We ran rev-vdW-DF2 on the reaction CH2CHC* → CHCHC* + H* on Ru/Si-terminated CsCl-type RuSi(110) (remark: not checked against measurements) and found that its reaction energy (each species adsorbed separately) is 0.33 eV. When the decomposition of MoBr2* to MoBr* + Br* over silicon-terminated tetragonal MoSi2(112) with preadsorbed oxygen (12.1 atoms/nm²) (surface cell area 1.24 nm²) is calculated with RPBE//rev-vdW-DF2 (remark: this method puts whole depositions too far uphill; the surface itself rearranges; a bond is so stretched that an adsorbate may be little more than its pieces; the layer rearranges into a higher form than its reference, and a lower one may exist; the layer has a lower arrangement that the search missed; may include a further rebuilding of the surface; the products may have a lower form, or attract), the reaction energy (each species adsorbed separately) is -0.33 eV. When fluorine-assisted activation H2* + F* → HF* + H* on Mo(110) precovered with 10.7 F per nm² (surface cell area 1.12 nm²) is calculated with optB88-vdW//rev-vdW-DF2 (remark: not checked against measurements; an adsorbed state may be short-lived; the layer rearranges into a higher form than its reference, and a lower one may exist; the layer has a lower arrangement that the search missed), the reaction energy (each species adsorbed separately) is 0.35 eV. We ran optB88-vdW//rev-vdW-DF2 on the reaction CH2CCCHCHCHCO* → CH2CCCHCHCHC* + O* on Rh(211) (remark: not checked against measurements) and found that its reaction energy (each species adsorbed separately) is -0.43 eV. When the dissociation of adsorbed CH2C(N)NH into adsorbed CH2C(N)N and H on the Ni/Si-terminated NiSi(111) surface is calculated with optB88-vdW//rev-vdW-DF2 (remark: not checked against measurements), the reaction energy (each species adsorbed separately) is 0.07 eV. We ran rev-vdW-DF2 on r²SCAN+rVV10 geometries on the reaction Si-O + NH3 → Si-NH2 + H-O of one molecule with one Si-O bond in a-SiO2 (normal density, bond-switching model) (one typical bond, r = 1.62 Å, θ(Si–O–Si) = 157°, nearest neighbors of attacked Si: 4 O, of leaving O: 2 Si) (remark: the same calculation in r2SCAN+rVV10 missed its lab check on reaction energies; the glass is a bond-switching model) and found that its reaction energy (from the free gas and the empty glass, negative if favourable) is 1.23 eV. When HCOO(a) → HCO(a) + O(a) on the Ru(0001) facet is calculated with r²SCAN+rVV10//rev-vdW-DF2 (remark: not checked against measurements), the reaction energy (each species adsorbed separately) is -0.22 eV. We ran HSE06-D3(BJ)//r²SCAN+rVV10 on the etch step F2(g) → F (on 1 O and 1 Ti) + F (on 1 Ti) (F2 breaking its F-F bond) on adsorbate-free, TiO2-terminated (001) slab of tetragonal SrTiO3 (1.21 nm² surface cell) (remark: not checked against measurements) and found that its reaction energy (from the separated reactants to the product) is -3.20 eV.